- Y₃NiAl₃ [P1̄], neutral Ni interstitial (Niᵢ), supercell of 28 atoms: hybrid DFT (HSE06) density of states within about 0.4 eV of the Fermi level 0.605 states/eV per atom
- tetragonal CsAuBr₃ perovskite [I4/mmm], (1 0 0) surface plane, 15.3 Å thick film: DFT (r2SCAN) electron affinity 5.2 eV
- Ti6Ga2N [P4/mmm], Hg substituting for Ga, 1 in 8: DFT (r2SCAN) substitution energy 0.6 eV
- TiCu₃S₄ [P4̄3m], neutral interstitial H (Hᵢ), supercell of 32 atoms: hybrid DFT (HSE06) density of states within about 0.4 eV of the Fermi level 0.517 states/eV per atom